| crystal | space group | system | theory | remark | result |
|---|---|---|---|---|---|
| amorphous gallium-zinc oxide (1:1 Ga:Zn) | - | Ga atom (bonded to 5 O; 3.73 Å from the defect) at an O vacancy (charge 0; the missing O was bonded to 1 Ga and 2 Zn; nearest metals Ga at 1.5 Å, Zn at 1.6 Å, Zn at 1.7 Å, Zn at 3.5 Å and Zn at 3.6 Å) | r²SCAN | not checked against measurements; a learned potential made the glass; with the core hole its sign may differ | initial-state contribution to the Ga 1s binding energy shift from the average over Ga atoms in the defect-free film -0.31 eV; initial-state contribution to the Ga 1s binding energy shift, referenced to the same atom with no defect present 0.03 eV |
| reactant complex of the gas-phase abstraction Rh(MeCp)(chd) + Cl → Rh(cyclo[CH2CHCHCHCHCH])(MeCp) + HCl | - | doublet; chd: 1,3-cyclohexadiene | ωB97X-D3(BJ) | - | C-H internuclear distance for the bond broken in going from reactants to products 1.10 Å; Mayer bond order of the C–H bond broken in the reaction 0.91; d(Cl–H) for the bond formed by the reaction 2.57 Å; Mayer bond order of the Cl–H bond formed in the reaction 0.03 |
| dinickel silicide | Pnma | sodium diffusion by exchange with a vacancy, on Ni's site, paired with a vacancy of Ni, axes b < a < c | r²SCAN | not checked against measurements | solute–vacancy binding energy (positive = attractive) 0.33 eV |
| As substituting for In near the interface of HfO2 with In-terminated InAs(001) | - | 6.7 Å into the InAs from interface 2, the lower cation-terminated (001) face of InAs against HfO2, at a site bonded to 4 As | HISS | one site in one model; one charge is only metastable; the same calculation in HSE06 missed its lab check | energy of the +1/0 transition level relative to the valence-band edge of InAs 0.74 eV |
| BN | F-43m | O on N's site next to a vacancy of B, charge -1, spin 1/2, about Cs symmetry, nucleus: B with 4 N at 1.47 to 1.59 Å, 3.06 Å from the atom with the most spin, mean of 2 alike | HSE06 | in a test radical the isotropic part was over 25% off the all-electron value | ¹¹B Fermi contact term A_iso -3.59 MHz; ¹¹B anisotropic hyperfine constant b (A∥ = a + 2b) 0.74 MHz |
| W deposition on an W(110) substrate by thermal ALD with sequential exposures to WBr5 and then B2H6 | - | doses: 10 Pa for 2 s then 100 Pa for 10 s, with 5 s purges | a mean-field microkinetic model on rev-vdW-DF2 (worse than guessing on published processes) | this model missed its lab check; no growth of W; that may be false, as this functional puts deposition too far uphill | net W loading per cycle at T = 100 °C 0.00 atoms/nm² |
| zinc-blende gallium(III) arsenide | F-43m | gallium-on-arsenic antisite defect, net spin 1 μB at charge -1 and 0 μB at charge -2 | DD-r²SCAN | - | (-2/-1) level relative to the valence band maximum 0.75 eV; (-2/-1) level's depth below the conduction band minimum 0.60 eV |
| amorphous indium-gallium oxide (1:1 In:Ga) | - | In atom (neighbours O at 2.11, 2.14, 2.19, 2.24, 2.27 and 2.40 Å; nearest metal Ga at 2.93 Å; 4.45 Å from the defect) at an O vacancy holding one H (charge 0; as H on metal; the missing O was bonded to 1 In and 2 Ga; nearest metals In at 2.1 Å, Ga at 2.1 Å, Ga at 2.2 Å, Ga at 3.1 Å and In at 3.4 Å) | r²SCAN | not checked against measurements; a learned potential made the glass; this method's Ga and In couplings were 30 to 70% too small in two measured radicals; the isotropic part lacks core polarization; this form is never the stable one in HSE06 | ¹¹⁵In isotropic hyperfine coupling constant 77.3 MHz; ¹¹⁵In A-tensor principal value (smallest by absolute value) 75.2 MHz; ¹¹⁵In A-tensor principal value (middle by absolute value) 75.4 MHz; principal value of A(¹¹⁵In) with the largest magnitude 81.4 MHz |